Ga4PAsSb2 (Pmm2), neutral Sb vacancy, 32-atom cell; GGA-PBEsol; calculated ε(lowest unoccupied) − ε(highest occupied): 0.000 eV
In2SnTeO8 (Cmmm), Bi replacing Sn (BiSn), 1 in 4; HSE06; calculated ε(lowest unoccupied) − ε(highest occupied): 0.000 eV
ordered In0.375Ga0.625Sb (P-4m2); r²SCAN; calculated ε(lowest unoccupied) − ε(highest occupied): 0.088 eV
ordered Sn0.2Ge0.2Si0.6 (R-3m), Mg replacing Sn (MgSn), 1 in 6; LDA; calculated ε(lowest unoccupied) − ε(highest occupied): 0.000 eV
SrPdF5 (C2/c), Ir substituting for Pd, 1 in 4; r²SCAN; calculated ε(lowest unoccupied) − ε(highest occupied): 0.000 eV
BaAuSbTe3 (P21/m), As substituting for Te (next to 1 Au and 2 Sb), 1 in 12; mBEEF; calculated ε(lowest unoccupied) − ε(highest occupied): 0.000 eV
Ga2AlB5N8 (Pm), neutral N-site vacancy (VN) (site 5 of 8), 32-atom cell; r²SCAN+D3(BJ)-ATM; calculated ε(lowest unoccupied) − ε(highest occupied): 0.000 eV
YSc6InSiN7 (P-1), middle pair; r²SCAN; calculated ε(lowest unoccupied) − ε(highest occupied): 0.000 eV
In5Al2As7 (I-4m2), Hg replacing In (HgIn) (site 1 of 3), 1 in 10; RS-DDH; calculated ε(lowest unoccupied) − ε(highest occupied): 0.000 eV
InAl4BAs6 (P3m1), Sn replacing As (SnAs) (site 4 of 6), 1 in 24; PBE0-1/3; calculated ε(lowest unoccupied) − ε(highest occupied): 0.000 eV
Ca2NiTe4O10Cl2 (P-1), neutral native Cl interstitial (Cl_i), 38-atom cell; HSE06; calculated ε(lowest unoccupied) − ε(highest occupied): 1.629 eV; total spin magnetic moment of the cell: 3 Bohr magnetons; maximum site-projected spin moment: 1.698 Bohr magnetons
Ga6NP2As3 (Pm), Al replacing Ga (AlGa) (site 6 of 6), 1 in 12; TM; calculated ε(lowest unoccupied) − ε(highest occupied): 0.000 eV
YSc3Al2N6 (P2/m), neutral Y on the Sc site (YSc) (site 2 of 2), 24-atom cell; LDA; calculated ε(lowest unoccupied) − ε(highest occupied): 0.174 eV
CdHg5STe5 (Cm), neutral Te-site vacancy (VTe) (site 3 of 5), 36-atom cell; r²SCAN; calculated ε(lowest unoccupied) − ε(highest occupied): 0.142 eV
Mg3Nb6O11 (P-3m1), Cu replacing Mg (CuMg) (4-fold site), 1 in 6; optB88-vdW; calculated ε(lowest unoccupied) − ε(highest occupied): 0.000 eV
InGa3Al2As6 (P1), neutral As-site vacancy (VAs) (site 3 of 6), 24-atom cell; r²SCAN; calculated ε(lowest unoccupied) − ε(highest occupied): 0.000 eV
La5Rh2Bi (Fmmm), neutral native Bi interstitial (Bi_i), 32-atom cell; AM05; calculated ε(lowest unoccupied) − ε(highest occupied): 0.000 eV
MgHfNi2Bi2 (Fdd2), neutral Hf-site vacancy (VHf), 24-atom cell; r²SCAN; calculated ε(lowest unoccupied) − ε(highest occupied): 0.000 eV
Mg2Pb5S7 (C2/m); LDA; calculated ε(lowest unoccupied) − ε(highest occupied): 0.046 eV
TlSe-type In0.5Ga0.5Te (I4/mcm), Mg replacing Ga (MgGa), 1 in 8; optB88-vdW; calculated ε(lowest unoccupied) − ε(highest occupied): 0.000 eV
Sb4Te2S (R-3m); rVV10; calculated ε(lowest unoccupied) − ε(highest occupied): 0.000 eV
Sc2InN3 (C2/c), neutral Sc-site vacancy (VSc) (site 2 of 2), 36-atom cell; HSE06; calculated ε(lowest unoccupied) − ε(highest occupied): 0.000 eV
HfTi2SiO8 (P2), neutral Ti-site vacancy (VTi) (site 2 of 2), 24-atom cell; HSE06; calculated ε(lowest unoccupied) − ε(highest occupied): 1.721 eV; total spin magnetic moment of the cell: 4 Bohr magnetons; maximum site-projected spin moment: 0.723 Bohr magnetons
MoNi3 (Pm-3n), neutral Ni vacancy, 32-atom cell; HSE06; calculated ε(lowest unoccupied) − ε(highest occupied): 0.000 eV
GeAs2Te4 (R-3m), Re substituting for Ge, 1 in 4; r²SCAN+rVV10 (remark: doubtful: the moment doesn't fit the electron count, so bands are partly filled on this k-mesh); calculated ε(lowest unoccupied) − ε(highest occupied): 0.000 eV
cubic SrTiO3 (Pm-3m), Ir substituting for Ti, 1 in 8; HSE06; calculated ε(lowest unoccupied) − ε(highest occupied): 0.892 eV; total spin magnetic moment of the cell: 1 Bohr magnetons; maximum site-projected spin moment: 0.670 Bohr magnetons
In4Ga3P6As (R3m); rVV10; calculated ε(lowest unoccupied) − ε(highest occupied): 0.072 eV
MoSTe (P3m1); HSE06+D3(BJ); calculated ε(lowest unoccupied) − ε(highest occupied): 0.132 eV
Ga3PAsSb (Pmn21); GGA-PBEsol; calculated ε(lowest unoccupied) − ε(highest occupied): 0.051 eV
TiS (titanium monosulfide) (I4_1md); HSE06; calculated ε(lowest unoccupied) − ε(highest occupied): 0.197 eV; calculated largest eigenvalue gap in the neighborhood of the Fermi level: 0.208 eV
Hg2Zn4SeTe5 (P3m1); AM05; calculated ε(lowest unoccupied) − ε(highest occupied): 0.055 eV
Ti3Al (P63/mmc), Cr substituting for Al, 1 in 6; vdW-DF-C09 (remark: doubtful: the moment doesn't fit the electron count, so bands are partly filled on this k-mesh); calculated ε(lowest unoccupied) − ε(highest occupied): 0.000 eV